DFT results

Formula, System, Theory, Remark, Result
acac adsorbed on Ru(0001), acac: acetylacetonate, rev-vdW-DF2, this method missed its lab check, "formation energy (against CH4(g), H2O(g) and H2(g)) 3.55 eV"
Ti(CH3NCH2)(N(CH3)2) adsorbed on Si-terminated C49-TiSi2(021) (axes a < c < b), -, r²SCAN+rVV10//rev-vdW-DF2, the same calculation in rev-vdW-DF2 missed its lab check, "formation energy (against Ti(s), CH4(g), NH3(g) and H2(g)) 1.55 eV"
CF₃C(O)O on Ir(211), -, optB88-vdW//rev-vdW-DF2, the same calculation in rev-vdW-DF2 missed its lab check, "formation energy (against H2O(g), CH4(g), HF(g) and H2(g)) 2.90 eV"
"nitrogen-on-oxygen substitutional defect in InGaZnO₄ (amorphous, 3 K/ps cooling)", "host O site with Zn/Ga/In/In neighbours originally at 1.96/2.02/2.19/2.26 Å, E_F at CB minimum, w.r.t. ½N₂ and ½O₂", HISS, "a learned potential made the glass; not checked against measurements, and a related check on crystals missed; one site in one model", formation energy (charge +1) 6.23 eV; formation energy (charge -1) 3.51 eV
fluorine substituting for oxygen in amorphous indium gallium zinc oxide (In:Ga:Zn = 1:3:6), "in place of O that was bonded to Zn at 1.92 and 1.97 Å, Ga at 2.03 Å and In at 2.23 Å, Fermi energy at the conduction band edge, with respect to ½F₂ and ½O₂", HISS, a learned potential made the glass; not checked against measurements; one site in one model; a lower form of another sort isn't counted, formation energy (charge +1) -0.03 eV
adsorbed SiF₃ on Si-terminated Mo₃Si(110), -, r²SCAN+rVV10//rev-vdW-DF2, the same calculation in rev-vdW-DF2 missed its lab check, "formation energy (against HF(g), SiH4(g) and H2(g)) -4.83 eV"
an interstitial O2 molecule in amorphous Ga-Zn oxide (Ga:Zn = 1:5), "at a site beside a void where it rests at charge 0 as a triplet O2 molecule, with O bonded to Zn at 2.40 Å, and O bonded to no metal, Fermi level at the conduction band minimum, against O2 gas", DD-PBE0, "a learned potential made the glass; not checked against measurements, and a related check on crystals missed; without dispersion; one site in one model", formation energy (charge 0) 0.90 eV; formation energy (charge -1) -0.71 eV; formation energy (charge -2) -1.91 eV
CH₂C(O)CHCCH on Mo(110), -, optB88-vdW//rev-vdW-DF2, the same calculation in rev-vdW-DF2 missed its lab check, "formation energy (against CH4(g), H2O(g) and H2(g)) 2.92 eV"
an O vacancy holding two H in amorphous In-Ga oxide (In:Ga = 2:1), "mean over sites, Fermi level at the conduction band minimum, against ½O2 and ½H2", r2SCAN, a learned potential made the glass; not checked against measurements, formation energy (charge +2) 2.18 eV; formation energy (charge 0) 4.23 eV
Mo(NH)F₃* on the Mo/N-terminated β-Mo₂N(001) surface, -, RPBE//rev-vdW-DF2, the same calculation in rev-vdW-DF2 missed its lab check, "formation energy (against Mo(s), HF(g), NH3(g) and H2(g)) -3.25 eV"
"CHCHCHCHCH/RhSi(011) (MnP-type, Si-terminated, axes b < a < c)", -, optB88-vdW//rev-vdW-DF2, the same calculation in rev-vdW-DF2 missed its lab check, formation energy (against CH4(g) and H2(g)) 5.47 eV
"Si vacancy near the SiO₂/4H-SiC interface, with SiO₂ on both polar faces", "6.4 Å into the 4H-SiC from interface 2, the C face, (000-1), of 4H-SiC against SiO2, at a site bonded to 4 C, Fermi level at the VBM of 4H-SiC, against Si", HISS, one site in one model; not checked against measurements, formation energy (charge -1) 10.04 eV; formation energy (charge -2) 12.85 eV; formation energy (charge -3) 15.98 eV; formation energy (charge -4) 19.61 eV